Calculated properties

compound; case; theory; remark; Arrhenius activation energy of the reaction from the adsorbed state (400 °C) [eV]; log10 of the rate constant of the reaction from the adsorbed state in s⁻¹ (400 °C); log10 of the reverse rate constant in s⁻¹ (400 °C); log10 of the reaction probability per collision (400 °C)
a-SiO₂ with a surface OH coverage of 4.1 per nm²; "reaction [C2H5O]* + MoF6 → F* + [C2H5O]MoF5 at a full inhibitor layer of ethanol (bound by EtOH + OH* → C2H5O* + H2O; 3.4 per nm²), lateral cell area 1.45 nm², under 10 Pa of gas"; transition-state theory on rev-vdW-DF2//r2SCAN+rVV10; "not checked against measurements; one patch of a glass that a learned potential made; the slab has a lower form; with estimated vibrations"; 0.90; 4.5; 1.0; -9.6